First-principles data

MgGa2Se3Te [C2] / PET-OMat-S (machine-learned potential) / ΔEf: -0.70 eV atom⁻¹
RbCu2VS4 [Ama2], Tl substituting for Rb, 1 in 4 / PET-OMat-S (machine-learned potential) / ΔE_sub: 1.81 eV
orthorhombic LaFeSi2 [Cmcm, orthorhombic], (001)-oriented surface, 4.0 Å film / DFT (PBEsol) / surface formation energy: 1.63 J/m²
antifluorite dimagnesium germanide, point defect Li_Mg, 1 in 32 / SevenNet-0 (machine-learned potential) / ΔE_sub: -0.16 eV